BEEF-vdW predicts that LuAg4 (space group I4/m) has a DOS within ~0.2 eV of E_F of 0.336 states/eV per atom.
MS0 gives the (001) surface of BaSnS₃ (space group Pnma, #62) (film 14.5 angstroms in thickness) an E_vac − E_CBM of 3.5 eV.
PBEsol gives the (110) surface of SnPtGe (space group F4̄3m, #216) (film 8.8 angstroms in thickness) a DOS within ~0.2 eV of E_F of 0.328 states/eV per atom.
MACE-MPA-0 (machine-learned potential) predicts that Hf₂Zr₂C₃ (space group P1̄, #2) has a formation energy from the elements of -0.9 eV per atom.
r2SCAN gives a neutral P-on-As antisite (site 4 of 5) in In3Al4P2As5 (space group Cm) (42-atom cell) a theoretical largest gap near E_F of 1.631 eV and a theoretical E_gap (HOMO-LUMO) of 1.631 eV.
HSE06 gives a Pd_Ti⁰ center in Ti₆IrPd (space group Pm3̄, #200) (32-atom supercell, elemental reference states) (remark: doubtful: it includes the strain energy of another functional's geometry) an energy of formation of -1.2 eV.
PET-OMat-S (machine-learned potential) gives a Cu_Co center in Y₂Co₂Zn (space group Immm, #71) (site fraction 1/12) an energy of substitution of 0.0 eV.
r2SCAN+rVV10 predicts that the (112̄0) surface of Ru₂CoNi₂Al₃ (space group R3m, #160) (film 4.1 angstroms in thickness) (remark: doubtful: it includes the strain energy of another functional's geometry) has an E_surf of 2.4 J m-2.
MS-B86bl gives a neutral Nb-on-Co antisite in Nb3Co (space group Pm-3n) (32-atom cell) a DOS within ~0.4 eV of E_F of 0.971 states/eV per atom.
HSE06 gives the (100) surface of ZrSi2-type HfGe₂ (film 9.5 angstroms in thickness) a DOS within ~0.2 eV of E_F of 0.412 states/eV per atom.
r2SCAN gives Na2LaSbTe2S2 (space group P2/m) a volume per atom of 29 Å³ per atom.
PBEsol gives a V_Cd⁰ center in ordered Cd₀.₅Zn₀.₅O (space group I4̄2d, #122) (32-atom simulation cell) (remark: doubtful: the moment doesn't fit the electron count, so bands are partly filled on this k-mesh) a net μ_spin per cell of 1.778 μ_B and a maximum spin magnetic moment on a single atom of 0.281 μ_B.
PBEsol predicts that a V_Nb⁰ center (next to 12 Co and 4 Nb) in ordered Ta₀.₂₅Nb₀.₇₅Co₂ (space group P3m1, #156) (36-atom simulation cell) has a DOS within ~0.4 eV of E_F of 1.384 states/eV per atom, a spin polarisation in the vicinity of the Fermi level of -8.49 %, a net μ_spin per cell of 10.1 μ_B and a maximum spin magnetic moment on a single atom of 0.696 μ_B.
LDA gives a neutral Al vacancy in Ga3AlSe2S2 (space group P3m1) (32-atom cell, from the pure elements) (remark: doubtful: it includes the strain energy of another functional's geometry) an energy of formation of 3.3 eV.
BLYP predicts that a V_As⁰ center in K₂PtAs₂ (space group C2/c, #15) (30-atom simulation cell) has a theoretical E_gap (HOMO-LUMO) of 0.000 eV.
r2SCAN predicts that the (010) surface of MnFe₃Co (space group Imm2, #44) (film 3.5 angstroms in thickness) (remark: doubtful: it includes the strain energy of another functional's geometry) has an E_surf of 1.6 J m-2.